Simulation summary

When rutile TiO2 with 1 La for Ti and 1 interstitial Li in 16 formula units (lowest arrangement found, stress-free, space group P1) is calculated with r²SCAN+rVV10 (remark: not checked against measurements; the rutile cell is partly reconstructed; the rutile cell can't hold a distortion that may lower it), the calculated bandgap energy is 2.4 eV.
We ran RPBE//r²SCAN+rVV10 on the reaction AsH2C(CH3)3(g) → AsHC(CH3)3* + H* (dissociative adsorption) at the two atoms of one dimer (bare As and bare As) on adsorbate-free c(4×4)β GaAs(001) (dimer located midway along its block, lateral cell area 1.28 nm²) (remark: not checked against measurements; other bonds change too) and found that its ΔE_rxn from the separated reactants to the product is 1.40 eV.
We ran B2GP-PLYP-D3(BJ)//ωB97X-D3(BJ) on the gas-phase dissociative electron attachment e⁻ + AsMe2(OiPr) → AsMe2 + OiPr⁻ (remark: not checked against measurements) and found that its thermochemical reaction threshold ΔE(0 K) is 1.39 eV.
We ran r²SCAN + T-matrix and Boltzmann transport on vanadium on the aluminum site in alpha-aluminum oxide [R-3c] (defects of charge +2 at 1 × 10²⁰ cm⁻³, no scattering by free electrons or holes) (remark: this method missed its lab check on dopants that give free carriers; the defect's scattering is probably a little low) and found that its average inverse relaxation time for phonon-defect scattering at 2 THz (force-constant change ΔK only) is 0.40 ns⁻¹, its average inverse relaxation time for phonon-defect scattering at 3 THz (force-constant change ΔK only) is 2.2 ns⁻¹, its average inverse relaxation time for phonon-defect scattering at 4 THz (force-constant change ΔK only) is 8.4 ns⁻¹, its average inverse relaxation time for phonon-defect scattering at 6 THz (force-constant change ΔK only) is 94 ns⁻¹, its average inverse relaxation time for phonon-defect scattering at 8 THz (force-constant change ΔK only) is 120 ns⁻¹ and its average inverse relaxation time for phonon-defect scattering at 12 THz (force-constant change ΔK only) is 130 ns⁻¹.
When Al on C's site next to B on C's site in C [Fd-3m] (charge +1, spin 1/2, about Cs symmetry, nucleus: Al with 3 C at 1.80 to 1.84 Å and 1 B at 1.92 Å, part of the defect, 1.84 Å from the atom with the most spin) is calculated with PBEsol on HSE06 geometries (remark: probably depends on the cell's size; the sign means little, as η is near 1), the ²⁷Al nuclear quadrupole coupling constant (NQCC) is 23.5 MHz.
We ran CCSD(T) with measured sublimation enthalpies on the reaction Ni(Me-amd)2(g) + 8 H2O(g) → Ni(s) + 4 CO2(g) + 4 HCN(g) + 15 H2(g) (Me-amd: N,N'-dimethylacetamidinate) and found that its ΔH_rxn(298 K) is 8.19 eV.
We ran harmonic transition-state theory on rev-vdW-DF2 on the reaction MoH2Cp2* → MoH2(Cp)* + (Cp)* on Si-terminated tetragonal MoSi2(112) precovered with 6.1 Cl per nm² (cell cross-section 1.65 nm^2) (remark: this method missed its lab check on clean surfaces' barriers; the surface itself rearranges; the layer rearranges into a higher form than its reference, and a lower one may exist; the search may have missed a lower arrangement of the layer; may include a further rebuilding of the surface; DFT didn't follow the whole path; may be too fast, as any rise to the separated fragments isn't counted) and found that its log₁₀ of the reaction probability per gas-surface collision at 300 °C, without blocking by the layer is -20.9.
We ran ωB97M-V/SMD//B3LYP-D4 on the Si(SiH3)3-H + CH3COOOH reaction (Si-H oxidation in water, cluster model of Si) (single-step oxidation in 1 M etchant, 3 extra water molecules treated explicitly) (remark: this method missed its lab check) and found that its activation Gibbs energy ΔG‡ with respect to separated reactants, Si–O and H–O bonds forming, Si–H and O–O bonds breaking, H transfer, 25 °C is 143.7 kJ mol⁻¹.
We ran rev-vdW-DF2 on the band of the torsion of CH3 bonded to three Mo (one mode per cell) at the reacting site after the step Pt(MeCp)Me3 → Pt(MeCp)Me2* + Me* on Mo(110) (clean) (supercell cross-section 1.1 nm²) (remark: such values missed their lab check in r2SCAN+rVV10; other bonds also changed, which the equation doesn't show; the product may have lower forms) and found that its ω_harm is 395 1/cm.
When an O atom (bonded to 3 Ga at 1.83 to 1.98 Å) in amorphous Ga2O3 (melt-quench model no. 7, without defects) is calculated with DFT-r2SCAN (remark: such values missed their lab check; a learned potential made the glass), the ¹⁷O quadrupole coupling constant (C_Q) is 4.82 MHz and the EFG tensor asymmetry is 0.47.
We ran r²SCAN+rVV10 on the band of the wag of SiH2 bonded to C and Si (mixed with the Si-C stretch of CH3 bonded to Si; rock of CH3 bonded to Si; one mode per cell) at the reacting site after the step SiH3CH3(g) → SiH2CH3* + H* (at the two atoms of one dimer (bare Si and bare Si)) on clean Si0.5Ge0.5(001)-2×1 (2.5 nm² cell) (remark: the product may have lower forms) and found that its weight of the assigned motion in the band is 39 %.
We ran DFT-HSE06 on V_O + H near the Si4O5N2/Si(001) interface (z = 0.6 Å into Si, with z = 0 at interface 2) (remark: one site in one model) and found that its total spin magnetization in charge state -1 is 0.00 μB, its shortest interatomic distance from the H atom to a bonded neighbour, Si, charge state -1 is 1.494 angstrom and its IAO charge of the H atom, charge state -1 is -0.18 e.
We ran DFT-PBEsol on Al diffusion along the coincidence interface of Cu(111) with Mo(110) (CSL-type match of 10:8 surface cells, in-plane rotation 5.3°, Mo strain 0.3% and -1.7%) (remark: the same calculation in r2SCAN missed its lab check; an idealized interface) and found that its Al–V pair migration energy along [-101] (Cu sites) is 0.92 eV and its Al–V pair migration energy along [1-21] (Cu sites) is 0.90 eV.
We ran r²SCAN+rVV10 on the reaction CoCp(CO)2 → Co(C5H5)(CO)* + CO* (dissociative adsorption) on uncovered Ta(110) surface (periodic surface cell, 1.23 nm²) (remark: a structure isn't fully relaxed) and found that its Bader net atomic charge on the reacting Co atom, transition state is 0.26 e and its Bader net atomic charge on the reacting C atom, transition state is -0.35 e.
When the gas-phase dissociative ionization e⁻ + MnCp(CO)(NCMe) → Mn(CO)(NCMe)⁺ (rearranged) + Cp + 2 e⁻ (NCMe: acetonitrile) is calculated with PBE0-D3(BJ)//ωB97X-D3(BJ) (remark: not checked against measurements; a ground state's spin is unsure), the thermochemical reaction threshold ΔE(0 K) is 8.36 eV.
When dissociation of adsorbed SiH3Cl into SiH3* and Cl* on the Ru/Si-terminated (110) surface of CsCl-type RuSi at an O precoverage of 13.4 nm⁻² (cell cross-section 0.97 nm^2) is calculated with RPBE//rev-vdW-DF2 (remark: the layer has a lower arrangement that the search missed; the barrier may be too high, as the path starts above the reactants' lowest state; the surface itself rearranges; counts from the reactant's rearranged layer; the top may be too high, as its layer is in a higher form than the reactant's; may include a further rebuilding of the surface; it binds differently on the clean surface), the change in transition-state energy from the clean surface, with both energies relative to the gas is 3.17 eV.